Calculated properties

Within PBEsol ΔSCF on r²SCAN geometries, Ge at the Al position complexed with a H interstitial in alpha-alumina (charge 0, atom: Ge with 1 H at 1.48 Å and 6 O at 2.02 to 2.04 Å, part of the defect) (remark: such values missed their lab check) is found to have a core-level Ge 2p binding-energy shift (relative to Ge on Al's site at charge +1) of -1.22 eV.

A vanadium interstitial in diamond cubic silicon in Fd-3m (total magnetic moment 4 μB for q = +1 and 5 μB for q = 0) was studied in DD-r²SCAN + one-dimensional multiphonon theory with HSE06 coupling (remark: the spin is unsure; this level is far from its measurements; other routes probably dominate; such values missed their lab check badly, and real capture can be far faster), where its direct multiphonon capture cross-section at 300 K (electron capture at charge +1) equals 2.9e-19 cm².

polar orthorhombic (Pca21) HfO2 ((001) film, biaxial in-plane strain of -2%) was studied in r2SCAN meta-GGA (remark: not checked against measurements), where its mean static permittivity (at fixed strain) equals 20.0, its static permittivity normal to the film (at fixed strain) equals 20.9, its mean optical permittivity equals 4.72, its static permittivity along the long axis a (at fixed strain) equals 17.9, its static permittivity along b (at fixed strain) equals 21.2 and its static permittivity along the polar axis c (at fixed strain) equals 20.9.

The removal of one surface atom as GeBr(g) on bare buckled-dimer Ge(100), p(2×2) cell, following bromine adsorption to 1.6 × 10¹⁴ cm⁻² (in-plane supercell area: 1.28 nm2) was studied in RPBE//r²SCAN+rVV10 (remark: not checked against measurements; an upper bound), where its removal energy (at the easiest site found, with any ligands taken from the surface) equals 3.26 eV.

Within r2SCAN meta-GGA, an O atom (bonded to 1 In, 1 Ga and 2 Zn; 3.07 Å from the defect) at interstitial H (charge -1; as a hydroxyl; nearest metals Ga at 2.5 Å, In at 2.7 Å, Ga at 2.8 Å, In at 3.0 Å and Zn at 3.1 Å) in a-InGaZnO (In:Ga:Zn = 1:1:2) (remark: such values missed their lab check; a learned potential made the glass; the structure isn't a minimum in HSE06; metals trap two of the electrons, and in HSE06 such forms are almost never as stable as charge +1; includes a lasting rearrangement of the glass) is found to have a quadrupole coupling C_Q of ¹⁷O of 2.48 MHz and a field-gradient asymmetry η of 0.10.

Within r²SCAN+rVV10, an O atom (in CO2; bonded to C, and to In of the surface) of reacted CO2 (turned into CHO3 (with OH from the slab, on In and Zn)) on amorphous InGaZnO4 surface at a coverage of 6.9 OH per nm² (at a coverage of 0.86/nm²) (remark: one small patch, and a learned potential made the glass; the surface is metastable, as it has a lower form; other products may be lower) is found to have a bond length O-C of 1.27 Å, a bond length O-In (to the surface) of 2.14 Å and a height above the adsorbate-free surface's top heavy atom of 0.3 Å.

Within PBEsol on rescaled r²SCAN geometries, a suspended 0.44 nm diameter [100]-oriented nanowire of tungsten in Im-3m (3 atoms/cell) (remark: not checked against measurements) is found to have an excess energy over the bulk crystal (0 K) of 3.514 eV/atom and an excess energy per nominal surface area (0 K) of 3.91 J/m².

An ordered monolayer of the phosphonic acid C18H39O3P (R-PO(OH)2 → RPO3H* + ½ H2, R = octadecyl) on bare (100)-oriented copper surface was studied in optB88-vdW on rev-vdW-DF2 geometries (remark: not checked against measurements; a small difference, which magnifies errors; at one density or more, a proton has passed between the heads, so the equation gives their average form), where its reaction energy per added molecule (on going from 4.51 to 5.26 per nm², negative if favourable) equals -3.8 eV.

Triethylaluminium adsorbed on a full inhibitor layer of (dimethylamino)trimethylsilane (bound by SiMe3(NMe2) → SiC5H14N* + ½ H2; 2.0 per nm²), less one molecule per cell, on Mo (110), bare (1.54 nm² periodic slab model) was studied in r²SCAN+rVV10, where its shortest distance from the molecule's C to the surface's Mo equals 2.65 Å, its shortest distance from the molecule's Al to the surface's Mo equals 2.75 Å and its height of the precursor's Al above the undisturbed layer's top heavy atom equals -2.6 Å.

An In atom (neighbours O at 2.12, 2.16, 2.16, 2.17, 2.24 and 2.29 Å; nearest metal Ga at 3.16 Å; 5.08 Å from the defect) at an O vacancy (charge +1; the missing O was bonded to 2 In and 2 Ga; nearest metals Ga at 1.7 Å, In at 2.0 Å, In at 2.4 Å, Ga at 2.5 Å and Ga at 3.4 Å) in In-Ga-O in the amorphous phase (In:Ga at. ratio 1:2) was studied in r2SCAN meta-GGA (remark: not checked against measurements; a learned potential made the glass; this method's Ga and In couplings were 30 to 70% too small in two measured radicals; the isotropic part lacks core polarization; this form is never the stable one in HSE06), where its isotropic ¹¹⁵In hyperfine coupling equals 82.2 MHz, its principal ¹¹⁵In hyperfine value (smallest in size) equals 79.7 MHz, its principal ¹¹⁵In hyperfine value (middle in size) equals 80.0 MHz and its principal ¹¹⁵In hyperfine value (largest in size) equals 86.9 MHz.

Within DD-RSH-CAM, a Cr interstitial in B4 zinc oxide (remark: this charge state isn't settled) is found to have a distance from the Cr atom to its nearest neighbour, O (charge +4) of 1.74 Å and a distance from the Cr atom to its nearest neighbour, O (charge +3) of 1.91 Å.

the reaction cyclo[CH(O)CHCHCHCHCH]* → cyclo[CCHCH(O)CHCHCH]* + H* on Ru(0001) was studied in harmonic transition-state theory on rev-vdW-DF2 (remark: this method missed its lab check on barriers), where its log10 of the forward rate constant in s⁻¹ (200 °C) equals 5.8, its log10 of the forward rate constant in s⁻¹ (300 °C) equals 7.1, its log10 of the forward rate constant in s⁻¹ (400 °C) equals 8.1 and its log10 of the backward rate constant in s⁻¹ (300 °C, per site at unit coverages) equals 8.6.

Within HSE06 at r²SCAN's lattice, a N interstitial in alpha-quartz silica (q = +1, point group C1) is found to have a bond length N-O (at the defect) of 1.193 Å.

Within r²SCAN+rVV10//rev-vdW-DF2, bond cleavage in NHNH* yielding NHN* + H* on ε-TaN(10-11) terminated by N atoms (remark: the same calculation in rev-vdW-DF2 missed its lab check) is found to have an activation barrier from the adsorbed reactant of 1.36 eV and an energy of the transition state relative to the gas-phase reactant of -3.57 eV.

a free-standing (001) film of 6 cation layers cut from polar orthorhombic (Pca21) ZrO2 (polar axis c, with 1 × (O replaced by N on the positive face and O replaced by F on the negative face) per 27 Å² cell) was studied in one-shot HSE06 on r²SCAN+rVV10 orbitals and geometries (remark: not checked against measurements; the k-mesh can miss a band edge), where its electron affinity (from the bulk band edge, polarization's positive face) equals 3.26 eV and its electron affinity (from the bulk band edge, polarization's negative face) equals 2.75 eV.

Within transition-state theory on r²SCAN+rVV10, one HCl molecule in P-doped silica glass (PSG, atomic P/Si = 1/8, Si32P4O74 supercell) (at one cell's limiting aperture, a ring window of 8 Si, 2 P and 10 O atoms, centered 2.03 Å from the closest atom of the undeformed glass, nearest contact H–O 1.36 Å) (remark: not checked against measurements; the glass is a bond-switching model; may hold only below about 10^5 Pa; for the intact gas, which may also react with the glass; uncertain by an order of magnitude or more; a real film may be far more permeable) is found to have a log10 of the permeability in mol/(m s Pa) (that cell's, dilute gas, 25 °C) of -25.5.

Within HISS, interstitial H near the interface of SiO2 on GaN(1-100) (5.7 Å into the GaN from interface 1, bonded to 1 Ga + 1 N at charge +1, bonded to 3 Ga at charge -1, Fermi level at the VBM of GaN, against H2 molecules) (remark: one site in one model; the H stays a proton, with its electrons on the stack's own atoms; not checked against measurements) is found to have a formation energy (charge 0) of 2.86 eV.

Cu at the Hf position in HZO in P2_1 (atomically ordered alloy) was studied in HSE06 hybrid DFT (remark: this method missed its lab check on levels), where its emission width at 300 K (hole capture at charge -3) equals 0.77 eV.

β-phase Si3N4(0001) with 6.0 OH and 6.0 NH per square nanometre and HF adsorbed on it (non-dissociative adsorption, θ = 0.67 nm⁻²) was studied in r²SCAN+rVV10 (remark: not checked against measurements; the surface is metastable, as it has a lower form), where its adsorption energy (negative if bound) equals -0.58 eV.

Within PBE0-D3(BJ), the gas-phase reaction Ga(CH2SiMe3)Cl2 → GaCl2 + CH2SiMe3 is found to have a Ga-C distance to the leaving ligand in the reactant of 1.921 Å, a total Wiberg-Mayer bond order to the leaving ligand of 0.91, a relaxed force constant of the bond that breaks of 252 N/m, a Bader charge on the leaving ligand in the reactant of -0.28 e and an electronic dissociation energy to unrelaxed fragments of 359 kJ/mol.

Within r²SCAN on HSE06 geometries, N at the C position complexed with the C vacancy in 4H-silicon carbide (4H polytype, charge 0, spin 1/2, on the hexagonal site of C and the quasi-cubic site of C, about Cs symmetry, nucleus: Si with 4 C at 1.88 to 1.91 Å, 3.11 Å from the atom with the most spin, mean of 2 alike) is found to have a net spin on the atom (in its Voronoi cell) of 0.006 electrons.

the gas-phase ion-pair formation e⁻ + OSiMe3 → SiMe3⁺ + O⁻ + e⁻ (parent molecule: trimethylsiloxyl radical) was studied in PBE0-D3(BJ)//ωB97X-D3(BJ) (remark: not checked against measurements), where its thermochemical threshold energy at 0 K equals 9.71 eV.

the 180° wall between polar domains on the (21-30) plane of wurtzite CuI (IDB* structure, kink-kink separation 2.5 cells, kink-mediated wall motion using the existing kinks) was studied in HSE06 on r²SCAN+rVV10 geometries (remark: not checked against measurements; a lower form on the path isn't counted), where its wall energy equals 88.3 mJ/m² and its barrier for the whole wall to move one step equals 28.8 mJ/m².

Within CCSD(T)//ωB97X-D3(BJ), dissociative electron attachment to gas-phase GeCl(OH)2 yielding Ge(OH)2⁻ + Cl (remark: not checked against measurements) is found to have a thermochemical threshold energy at 0 K of 1.73 eV.